Simulation summary

formula; space group; system; method; E_f [eV/atom]; experiment
CoPd3Sn4; Pm; -; DFT (r2SCAN); -0.33; -
NaFe4S4; Cmmm; -; r²SCAN+rVV10; -0.62; -
NaIrPdZn3; P-6m2; -; DFT (r2SCAN); -0.25; -
AgI; P-3m1; -; r²SCAN+D4; -0.29; AgI (phase not stated): formation enthalpy -62.3 kJ/mol (298 K)
LiNb2B6H2; Amm2; no spin; DFT (r2SCAN); -0.49; -
C5H6OS2; P21; -; r²SCAN+D4; -0.11; -
Pd2Si; P-62m; -; DFT (PBE); -0.69; formation enthalpy -240.2 kJ/mol
Lu2Co3Be14; R-3m; -; DFT (r2SCAN); -0.19; -